DFT results

r2SCAN+U+rVV10 predicts that Rb2WCl4F2 [C2/m] has a field gradient Vzz (Rb) of 2.43 ×10²¹ V/m², a field gradient's asymmetry (Rb) of 0.92, a quadrupole coupling size (Rb) of 7.85 MHz, a highest NQR line (Rb) of 4.45 MHz, a field gradient Vzz (W) of 33.8 ×10²¹ V/m² and a field gradient's asymmetry (W) of 0.24.

r²SCAN gives Sr4Zn2Ga [R-3m] a reflectance (450 nm) of 58 %, a reflectance (550 nm) of 61 %, a reflectance (633 nm) of 63 % and a reflectance (650 nm) of 64 %.

r2SCAN+rVV10 predicts that C5H9N2O8Yb [C2221] has a nearest neighbours (N–H) of 1.02 Å, a nearest neighbours (H–C) of 1.09 Å, a nearest neighbours (C–O) of 1.25 Å and a nearest neighbours (Yb–O) of 2.25 Å.

r²SCAN gives Pt5SiAs [P4/mmm] a mean Bader charge (Pt) of -0.45 e, a mean Bader charge (Si) of 1.79 e and a mean Bader charge (As) of 0.47 e.

r²SCAN predicts that Ba3Np2O7 [I4/mmm] has an electron density of states mass of 2.8 m_e, an effective density of conduction states at 300 K of 1.2e+20 per cm³, a distance to the next conduction band of its spin of 0.07 eV, a hole mass of 3.9 m_e, a hole density of states mass of 5.3 m_e and an effective density of valence states at 300 K of 3e+20 per cm³.

r²SCAN predicts that Co4ZnGa5 [P4/mmm] has a bulk modulus of 148 GPa.

r²SCAN gives Au4In [C2/m] a mean interband ε2 from 800 to 2500 nm of 22.

r²SCAN gives CrPt8Cu2 [C2/m] a states at the Fermi level per eV per atom of its element (Cr 3d) of 1.27, a states at the Fermi level per eV per atom of its element (Pt 5d) of 0.88 and a states at the Fermi level per eV per atom of its element (Cu 3d) of 0.28.

r²SCAN predicts that α-indium iodate has a nearest neighbours (I–O) of 1.78 Å and a nearest neighbours (In–O) of 2.15 Å.

r²SCAN gives LaRhAl2 [Cmcm] a mean Bader basin volume (La) of 23.1 Å³, a mean Bader basin volume (Rh) of 31.9 Å³ and a mean Bader basin volume (Al) of 13.8 Å³.

r²SCAN predicts that V6CrMn [Amm2] has a log moment slope with log volume of 8.32 and a hydrostatic bulk modulus of 97.0 GPa.

r2SCAN+rVV10 predicts that GaSn2Bi [R3m] has a colour CIELAB (L*) of 88, a colour CIELAB (a*) of 3, a colour CIELAB (b*) of -5 and a colour CIELAB (C*) of 6.